Computed values

Zn4SeS3 [Pmn21] by AMSET without the carriers' screening of phonons (r2SCAN's bands fitted to HSE06's, with spin-orbit coupling) → polar optical phonon (POP) fraction of intrinsic hole scattering at 600 K 96 %, thermoelectric power factor (PF) anisotropy ratio, best/worst axis, with hole doping optimized for the best axis (AMSET, T = 600 K) 1.3, peak thermoelectric power factor (PF) for holes along the most favorable axis calculated with AMSET at 600 K 10.7 μW/(cm K²), p-type conductivity at p = 10¹⁹ cm⁻³ and 600 K (AMSET) 10 S/cm, AMSET carrier mobility at a p-type doping level of 10¹⁹ cm⁻³ and T = 600 K 7 cm² V⁻¹ s⁻¹
Mg₃Se₂Te [No. 9] by AMSET without the carriers' screening of phonons (r2SCAN's bands fitted to HSE06's, with spin-orbit coupling) → polar optical phonon (POP) fraction of intrinsic hole scattering at 600 K 86 %, thermoelectric power factor (PF) anisotropy ratio, best/worst axis, with hole doping optimized for the best axis (AMSET, T = 600 K) 3.3, peak thermoelectric power factor (PF) for holes along the most favorable axis calculated with AMSET at 600 K 5.9 μW/(cm K²), p-type conductivity at p = 10¹⁹ cm⁻³ and 600 K (AMSET) 3 S/cm, AMSET carrier mobility at a p-type doping level of 10¹⁹ cm⁻³ and T = 600 K 2 cm² V⁻¹ s⁻¹
chalcopyrite AlCuTe₂ by AMSET without the carriers' screening of phonons (r2SCAN's bands fitted to HSE06's, with spin-orbit coupling) → polar optical phonon (POP) fraction of intrinsic hole scattering at 600 K 93 %, thermoelectric power factor (PF) anisotropy ratio, best/worst axis, with hole doping optimized for the best axis (AMSET, T = 600 K) 1.1, peak thermoelectric power factor (PF) for holes along the most favorable axis calculated with AMSET at 600 K 25.0 μW/(cm K²), p-type conductivity at p = 10¹⁹ cm⁻³ and 600 K (AMSET) 78 S/cm, AMSET carrier mobility at a p-type doping level of 10¹⁹ cm⁻³ and T = 600 K 49 cm² V⁻¹ s⁻¹
MgCdSn2P4 [I-4] by AMSET without the carriers' screening of phonons (r2SCAN's bands fitted to HSE06's, with spin-orbit coupling) → polar optical phonon (POP) fraction of intrinsic hole scattering at 600 K 89 %, thermoelectric power factor (PF) anisotropy ratio, best/worst axis, with hole doping optimized for the best axis (AMSET, T = 600 K) 1.0, peak thermoelectric power factor (PF) for holes along the most favorable axis calculated with AMSET at 600 K 35.2 μW/(cm K²), p-type conductivity at p = 10¹⁹ cm⁻³ and 600 K (AMSET) 46 S/cm, AMSET carrier mobility at a p-type doping level of 10¹⁹ cm⁻³ and T = 600 K 29 cm² V⁻¹ s⁻¹
wurtzite LaN [No. 186] by AMSET without the carriers' screening of phonons (r2SCAN's bands fitted to HSE06's, with spin-orbit coupling) → polar optical phonon (POP) fraction of intrinsic hole scattering at 600 K 84 %, thermoelectric power factor (PF) anisotropy ratio, best/worst axis, with hole doping optimized for the best axis (AMSET, T = 600 K) 1.1, peak thermoelectric power factor (PF) for holes along the most favorable axis calculated with AMSET at 600 K 8.3 μW/(cm K²), p-type conductivity at p = 10¹⁹ cm⁻³ and 600 K (AMSET) 7 S/cm, AMSET carrier mobility at a p-type doping level of 10¹⁹ cm⁻³ and T = 600 K 5 cm² V⁻¹ s⁻¹
GeIn₂N₄Zn [No. 121] by AMSET without the carriers' screening of phonons (r2SCAN's bands fitted to HSE06's, with spin-orbit coupling) → polar optical phonon (POP) fraction of intrinsic hole scattering at 600 K 91 %, thermoelectric power factor (PF) anisotropy ratio, best/worst axis, with hole doping optimized for the best axis (AMSET, T = 600 K) 1.3, peak thermoelectric power factor (PF) for holes along the most favorable axis calculated with AMSET at 600 K 24.5 μW/(cm K²), p-type conductivity at p = 10¹⁹ cm⁻³ and 600 K (AMSET) 15 S/cm, AMSET carrier mobility at a p-type doping level of 10¹⁹ cm⁻³ and T = 600 K 10 cm² V⁻¹ s⁻¹
Bi₄In₂S₉ [No. 165] by AMSET without the carriers' screening of phonons (r2SCAN's bands fitted to HSE06's, with spin-orbit coupling) → polar optical phonon (POP) fraction of intrinsic hole scattering at 600 K 99 %, thermoelectric power factor (PF) anisotropy ratio, best/worst axis, with hole doping optimized for the best axis (AMSET, T = 600 K) 1.2, peak thermoelectric power factor (PF) for holes along the most favorable axis calculated with AMSET at 600 K 3.5 μW/(cm K²), p-type conductivity at p = 10¹⁹ cm⁻³ and 600 K (AMSET) 18 S/cm, AMSET carrier mobility at a p-type doping level of 10¹⁹ cm⁻³ and T = 600 K 11 cm² V⁻¹ s⁻¹
Mg2HgSe3 [Cc] by AMSET without the carriers' screening of phonons (r2SCAN's bands fitted to HSE06's, with spin-orbit coupling) → polar optical phonon (POP) fraction of intrinsic hole scattering at 600 K 95 %, thermoelectric power factor (PF) anisotropy ratio, best/worst axis, with hole doping optimized for the best axis (AMSET, T = 600 K) 2.4, peak thermoelectric power factor (PF) for holes along the most favorable axis calculated with AMSET at 600 K 6.7 μW/(cm K²), p-type conductivity at p = 10¹⁹ cm⁻³ and 600 K (AMSET) 5 S/cm, AMSET carrier mobility at a p-type doping level of 10¹⁹ cm⁻³ and T = 600 K 3 cm² V⁻¹ s⁻¹
Sr3TaSb3O [Pnma] by AMSET without the carriers' screening of phonons (r2SCAN's bands fitted to HSE06's, with spin-orbit coupling) → polar optical phonon (POP) fraction of intrinsic hole scattering at 600 K 97 %, thermoelectric power factor (PF) anisotropy ratio, best/worst axis, with hole doping optimized for the best axis (AMSET, T = 600 K) 11.6, peak thermoelectric power factor (PF) for holes along the most favorable axis calculated with AMSET at 600 K 7.4 μW/(cm K²), p-type conductivity at p = 10¹⁹ cm⁻³ and 600 K (AMSET) 9 S/cm, AMSET carrier mobility at a p-type doping level of 10¹⁹ cm⁻³ and T = 600 K 6 cm² V⁻¹ s⁻¹
STeZn₂ [No. 8] by AMSET without the carriers' screening of phonons (r2SCAN's bands fitted to HSE06's, with spin-orbit coupling) → polar optical phonon (POP) fraction of intrinsic hole scattering at 600 K 91 %, thermoelectric power factor (PF) anisotropy ratio, best/worst axis, with hole doping optimized for the best axis (AMSET, T = 600 K) 55.2, peak thermoelectric power factor (PF) for holes along the most favorable axis calculated with AMSET at 600 K 31.7 μW/(cm K²), p-type conductivity at p = 10¹⁹ cm⁻³ and 600 K (AMSET) 27 S/cm, AMSET carrier mobility at a p-type doping level of 10¹⁹ cm⁻³ and T = 600 K 17 cm² V⁻¹ s⁻¹
CdGaSSb [No. 160] by AMSET without the carriers' screening of phonons (r2SCAN's bands fitted to HSE06's, with spin-orbit coupling) → polar optical phonon (POP) fraction of intrinsic hole scattering at 600 K 92 %, thermoelectric power factor (PF) anisotropy ratio, best/worst axis, with hole doping optimized for the best axis (AMSET, T = 600 K) 26.0, peak thermoelectric power factor (PF) for holes along the most favorable axis calculated with AMSET at 600 K 13.3 μW/(cm K²), p-type conductivity at p = 10¹⁹ cm⁻³ and 600 K (AMSET) 126 S/cm, AMSET carrier mobility at a p-type doping level of 10¹⁹ cm⁻³ and T = 600 K 79 cm² V⁻¹ s⁻¹
CuZn2GaTe4 [I-42m] by AMSET without the carriers' screening of phonons (r2SCAN's bands fitted to HSE06's, with spin-orbit coupling) → polar optical phonon (POP) fraction of intrinsic hole scattering at 600 K 93 %, thermoelectric power factor (PF) anisotropy ratio, best/worst axis, with hole doping optimized for the best axis (AMSET, T = 600 K) 1.1, peak thermoelectric power factor (PF) for holes along the most favorable axis calculated with AMSET at 600 K 20.2 μW/(cm K²), p-type conductivity at p = 10¹⁹ cm⁻³ and 600 K (AMSET) 70 S/cm, AMSET carrier mobility at a p-type doping level of 10¹⁹ cm⁻³ and T = 600 K 44 cm² V⁻¹ s⁻¹
K2MgSnTe4 [I-42m] by AMSET without the carriers' screening of phonons (r2SCAN's bands fitted to HSE06's, with spin-orbit coupling) → polar optical phonon (POP) fraction of intrinsic hole scattering at 600 K 96 %, thermoelectric power factor (PF) anisotropy ratio, best/worst axis, with hole doping optimized for the best axis (AMSET, T = 600 K) 1.3, peak thermoelectric power factor (PF) for holes along the most favorable axis calculated with AMSET at 600 K 11.0 μW/(cm K²), p-type conductivity at p = 10¹⁹ cm⁻³ and 600 K (AMSET) 10 S/cm, AMSET carrier mobility at a p-type doping level of 10¹⁹ cm⁻³ and T = 600 K 6 cm² V⁻¹ s⁻¹
MgCd2Se3 [Imm2] by AMSET without the carriers' screening of phonons (r2SCAN's bands fitted to HSE06's, with spin-orbit coupling) → polar optical phonon (POP) fraction of intrinsic hole scattering at 600 K 95 %, thermoelectric power factor (PF) anisotropy ratio, best/worst axis, with hole doping optimized for the best axis (AMSET, T = 600 K) 1.6, peak thermoelectric power factor (PF) for holes along the most favorable axis calculated with AMSET at 600 K 10.6 μW/(cm K²), p-type conductivity at p = 10¹⁹ cm⁻³ and 600 K (AMSET) 10 S/cm, AMSET carrier mobility at a p-type doping level of 10¹⁹ cm⁻³ and T = 600 K 6 cm² V⁻¹ s⁻¹
CdGeIn₂N₄ [No. 121] by AMSET without the carriers' screening of phonons (r2SCAN's bands fitted to HSE06's, with spin-orbit coupling) → polar optical phonon (POP) fraction of intrinsic hole scattering at 600 K 90 %, thermoelectric power factor (PF) anisotropy ratio, best/worst axis, with hole doping optimized for the best axis (AMSET, T = 600 K) 1.3, peak thermoelectric power factor (PF) for holes along the most favorable axis calculated with AMSET at 600 K 22.0 μW/(cm K²), p-type conductivity at p = 10¹⁹ cm⁻³ and 600 K (AMSET) 13 S/cm, AMSET carrier mobility at a p-type doping level of 10¹⁹ cm⁻³ and T = 600 K 8 cm² V⁻¹ s⁻¹
Bi₃BrSe₄ [No. 12] by AMSET without the carriers' screening of phonons (r2SCAN's bands fitted to HSE06's, with spin-orbit coupling) → polar optical phonon (POP) fraction of intrinsic hole scattering at 600 K 95 %, thermoelectric power factor (PF) anisotropy ratio, best/worst axis, with hole doping optimized for the best axis (AMSET, T = 600 K) 8.9, peak thermoelectric power factor (PF) for holes along the most favorable axis calculated with AMSET at 600 K 7.3 μW/(cm K²), p-type conductivity at p = 10¹⁹ cm⁻³ and 600 K (AMSET) 6 S/cm, AMSET carrier mobility at a p-type doping level of 10¹⁹ cm⁻³ and T = 600 K 4 cm² V⁻¹ s⁻¹
BaIn₂Sb₄ [No. 62] by AMSET without the carriers' screening of phonons (r2SCAN's bands fitted to HSE06's, with spin-orbit coupling) → polar optical phonon (POP) fraction of intrinsic hole scattering at 600 K 99 %, thermoelectric power factor (PF) anisotropy ratio, best/worst axis, with hole doping optimized for the best axis (AMSET, T = 600 K) 83.3, peak thermoelectric power factor (PF) for holes along the most favorable axis calculated with AMSET at 600 K 18.4 μW/(cm K²), p-type conductivity at p = 10¹⁹ cm⁻³ and 600 K (AMSET) 65 S/cm, AMSET carrier mobility at a p-type doping level of 10¹⁹ cm⁻³ and T = 600 K 41 cm² V⁻¹ s⁻¹
rocksalt MgSe [No. 225] by AMSET without the carriers' screening of phonons (r2SCAN's bands fitted to HSE06's, with spin-orbit coupling) → polar optical phonon (POP) fraction of intrinsic hole scattering at 600 K 94 %, thermoelectric power factor (PF) anisotropy ratio, best/worst axis, with hole doping optimized for the best axis (AMSET, T = 600 K) 1.0, peak thermoelectric power factor (PF) for holes along the most favorable axis calculated with AMSET at 600 K 9.0 μW/(cm K²), p-type conductivity at p = 10¹⁹ cm⁻³ and 600 K (AMSET) 8 S/cm, AMSET carrier mobility at a p-type doping level of 10¹⁹ cm⁻³ and T = 600 K 5 cm² V⁻¹ s⁻¹
SbS2 [P21] by AMSET without the carriers' screening of phonons (r2SCAN's bands fitted to HSE06's, with spin-orbit coupling) → polar optical phonon (POP) fraction of intrinsic hole scattering at 600 K 96 %, thermoelectric power factor (PF) anisotropy ratio, best/worst axis, with hole doping optimized for the best axis (AMSET, T = 600 K) 2.4, peak thermoelectric power factor (PF) for holes along the most favorable axis calculated with AMSET at 600 K 6.8 μW/(cm K²), p-type conductivity at p = 10¹⁹ cm⁻³ and 600 K (AMSET) 11 S/cm, AMSET carrier mobility at a p-type doping level of 10¹⁹ cm⁻³ and T = 600 K 7 cm² V⁻¹ s⁻¹
Cd₂SeTe [No. 115] by AMSET without the carriers' screening of phonons (r2SCAN's bands fitted to HSE06's, with spin-orbit coupling) → polar optical phonon (POP) fraction of intrinsic hole scattering at 600 K 94 %, thermoelectric power factor (PF) anisotropy ratio, best/worst axis, with hole doping optimized for the best axis (AMSET, T = 600 K) 1.1, peak thermoelectric power factor (PF) for holes along the most favorable axis calculated with AMSET at 600 K 9.4 μW/(cm K²), p-type conductivity at p = 10¹⁹ cm⁻³ and 600 K (AMSET) 24 S/cm, AMSET carrier mobility at a p-type doping level of 10¹⁹ cm⁻³ and T = 600 K 15 cm² V⁻¹ s⁻¹
Cu₂GaInTe₄ [No. 82] by AMSET without the carriers' screening of phonons (r2SCAN's bands fitted to HSE06's, with spin-orbit coupling) → polar optical phonon (POP) fraction of intrinsic hole scattering at 600 K 90 %, thermoelectric power factor (PF) anisotropy ratio, best/worst axis, with hole doping optimized for the best axis (AMSET, T = 600 K) 1.0, peak thermoelectric power factor (PF) for holes along the most favorable axis calculated with AMSET at 600 K 27.4 μW/(cm K²), p-type conductivity at p = 10¹⁹ cm⁻³ and 600 K (AMSET) 116 S/cm, AMSET carrier mobility at a p-type doping level of 10¹⁹ cm⁻³ and T = 600 K 72 cm² V⁻¹ s⁻¹
chalcopyrite AgGaSe₂ by AMSET without the carriers' screening of phonons (r2SCAN's bands fitted to HSE06's, with spin-orbit coupling) → polar optical phonon (POP) fraction of intrinsic hole scattering at 600 K 93 %, thermoelectric power factor (PF) anisotropy ratio, best/worst axis, with hole doping optimized for the best axis (AMSET, T = 600 K) 1.1, peak thermoelectric power factor (PF) for holes along the most favorable axis calculated with AMSET at 600 K 9.5 μW/(cm K²), p-type conductivity at p = 10¹⁹ cm⁻³ and 600 K (AMSET) 20 S/cm, AMSET carrier mobility at a p-type doping level of 10¹⁹ cm⁻³ and T = 600 K 13 cm² V⁻¹ s⁻¹
NaMg(SO4)F·2H2O [P21/m] by AMSET without the carriers' screening of phonons (r2SCAN's bands fitted to HSE06's, with spin-orbit coupling) → polar optical phonon (POP) fraction of intrinsic hole scattering at 600 K 88 %, thermoelectric power factor (PF) anisotropy ratio, best/worst axis, with hole doping optimized for the best axis (AMSET, T = 600 K) 24.2, peak thermoelectric power factor (PF) for holes along the most favorable axis calculated with AMSET at 600 K 0.6 μW/(cm K²), p-type conductivity at p = 10¹⁹ cm⁻³ and 600 K (AMSET) 0.00 S/cm, AMSET carrier mobility at a p-type doping level of 10¹⁹ cm⁻³ and T = 600 K 0.0 cm² V⁻¹ s⁻¹
GeS₆Si₂ [No. 15] by AMSET without the carriers' screening of phonons (r2SCAN's bands fitted to HSE06's, with spin-orbit coupling) → polar optical phonon (POP) fraction of intrinsic hole scattering at 600 K 97 %, thermoelectric power factor (PF) anisotropy ratio, best/worst axis, with hole doping optimized for the best axis (AMSET, T = 600 K) 8.6, peak thermoelectric power factor (PF) for holes along the most favorable axis calculated with AMSET at 600 K 5.2 μW/(cm K²), p-type conductivity at p = 10¹⁹ cm⁻³ and 600 K (AMSET) 5 S/cm, AMSET carrier mobility at a p-type doping level of 10¹⁹ cm⁻³ and T = 600 K 3 cm² V⁻¹ s⁻¹
AgCd₂GaS₂Se₂ [No. 8] by AMSET without the carriers' screening of phonons (r2SCAN's bands fitted to HSE06's, with spin-orbit coupling) → polar optical phonon (POP) fraction of intrinsic hole scattering at 600 K 93 %, thermoelectric power factor (PF) anisotropy ratio, best/worst axis, with hole doping optimized for the best axis (AMSET, T = 600 K) 7.9, peak thermoelectric power factor (PF) for holes along the most favorable axis calculated with AMSET at 600 K 8.9 μW/(cm K²), p-type conductivity at p = 10¹⁹ cm⁻³ and 600 K (AMSET) 14 S/cm, AMSET carrier mobility at a p-type doping level of 10¹⁹ cm⁻³ and T = 600 K 8 cm² V⁻¹ s⁻¹
Al₂SiTe [No. 122] by AMSET without the carriers' screening of phonons (r2SCAN's bands fitted to HSE06's, with spin-orbit coupling) → polar optical phonon (POP) fraction of intrinsic hole scattering at 600 K 88 %, thermoelectric power factor (PF) anisotropy ratio, best/worst axis, with hole doping optimized for the best axis (AMSET, T = 600 K) 1.1, peak thermoelectric power factor (PF) for holes along the most favorable axis calculated with AMSET at 600 K 33.3 μW/(cm K²), p-type conductivity at p = 10¹⁹ cm⁻³ and 600 K (AMSET) 69 S/cm, AMSET carrier mobility at a p-type doping level of 10¹⁹ cm⁻³ and T = 600 K 43 cm² V⁻¹ s⁻¹
ZnInPS [R3m] by AMSET without the carriers' screening of phonons (r2SCAN's bands fitted to HSE06's, with spin-orbit coupling) → polar optical phonon (POP) fraction of intrinsic hole scattering at 600 K 93 %, thermoelectric power factor (PF) anisotropy ratio, best/worst axis, with hole doping optimized for the best axis (AMSET, T = 600 K) 19.9, peak thermoelectric power factor (PF) for holes along the most favorable axis calculated with AMSET at 600 K 21.4 μW/(cm K²), p-type conductivity at p = 10¹⁹ cm⁻³ and 600 K (AMSET) 33 S/cm, AMSET carrier mobility at a p-type doping level of 10¹⁹ cm⁻³ and T = 600 K 20 cm² V⁻¹ s⁻¹
InGaAsP [R3m] by AMSET without the carriers' screening of phonons (r2SCAN's bands fitted to HSE06's, with spin-orbit coupling) → polar optical phonon (POP) fraction of intrinsic hole scattering at 600 K 89 %, thermoelectric power factor (PF) anisotropy ratio, best/worst axis, with hole doping optimized for the best axis (AMSET, T = 600 K) 5.1, peak thermoelectric power factor (PF) for holes along the most favorable axis calculated with AMSET at 600 K 26.8 μW/(cm K²), p-type conductivity at p = 10¹⁹ cm⁻³ and 600 K (AMSET) 119 S/cm, AMSET carrier mobility at a p-type doping level of 10¹⁹ cm⁻³ and T = 600 K 74 cm² V⁻¹ s⁻¹
Rb₂Te₃ [No. 62] by AMSET without the carriers' screening of phonons (r2SCAN's bands fitted to HSE06's, with spin-orbit coupling) → polar optical phonon (POP) fraction of intrinsic hole scattering at 600 K 95 %, thermoelectric power factor (PF) anisotropy ratio, best/worst axis, with hole doping optimized for the best axis (AMSET, T = 600 K) 9.1, peak thermoelectric power factor (PF) for holes along the most favorable axis calculated with AMSET at 600 K 4.3 μW/(cm K²), p-type conductivity at p = 10¹⁹ cm⁻³ and 600 K (AMSET) 3 S/cm, AMSET carrier mobility at a p-type doping level of 10¹⁹ cm⁻³ and T = 600 K 2 cm² V⁻¹ s⁻¹
Cd₇MgO₈ [No. 156] by AMSET without the carriers' screening of phonons (r2SCAN's bands fitted to HSE06's, with spin-orbit coupling) → polar optical phonon (POP) fraction of intrinsic hole scattering at 600 K 79 %, thermoelectric power factor (PF) anisotropy ratio, best/worst axis, with hole doping optimized for the best axis (AMSET, T = 600 K) 1.3, peak thermoelectric power factor (PF) for holes along the most favorable axis calculated with AMSET at 600 K 6.7 μW/(cm K²), p-type conductivity at p = 10¹⁹ cm⁻³ and 600 K (AMSET) 4 S/cm, AMSET carrier mobility at a p-type doping level of 10¹⁹ cm⁻³ and T = 600 K 2 cm² V⁻¹ s⁻¹
chalcopyrite BCuS₂ by AMSET without the carriers' screening of phonons (r2SCAN's bands fitted to HSE06's, with spin-orbit coupling) → polar optical phonon (POP) fraction of intrinsic hole scattering at 600 K 97 %, thermoelectric power factor (PF) anisotropy ratio, best/worst axis, with hole doping optimized for the best axis (AMSET, T = 600 K) 1.4, peak thermoelectric power factor (PF) for holes along the most favorable axis calculated with AMSET at 600 K 34.6 μW/(cm K²), p-type conductivity at p = 10¹⁹ cm⁻³ and 600 K (AMSET) 32 S/cm, AMSET carrier mobility at a p-type doping level of 10¹⁹ cm⁻³ and T = 600 K 20 cm² V⁻¹ s⁻¹
As₂Rb₂Si [No. 72] by AMSET without the carriers' screening of phonons (r2SCAN's bands fitted to HSE06's, with spin-orbit coupling) → polar optical phonon (POP) fraction of intrinsic hole scattering at 600 K 97 %, thermoelectric power factor (PF) anisotropy ratio, best/worst axis, with hole doping optimized for the best axis (AMSET, T = 600 K) 1000, peak thermoelectric power factor (PF) for holes along the most favorable axis calculated with AMSET at 600 K 10.3 μW/(cm K²), p-type conductivity at p = 10¹⁹ cm⁻³ and 600 K (AMSET) 5 S/cm, AMSET carrier mobility at a p-type doping level of 10¹⁹ cm⁻³ and T = 600 K 3 cm² V⁻¹ s⁻¹